When Y9Al3SO2 (P-3m1) is calculated with r2SCAN meta-GGA, the ρ is 4.584 g/cm³, the mean NN distance is 2.590 angstrom, the lattice parameter a is 6.859 angstrom, the c is 8.403 angstrom, the average bond length from O to its 6 closest atoms is 2.365 angstrom and the average bond length from S to its 6 closest atoms is 2.548 angstrom.
We ran v2-sregTM on the (100) surface of SrRuSb2 (P4/nmm) (10.9 Å film) and found that its DOS within ~0.2 eV of E_F is 0.767 states/eV per atom.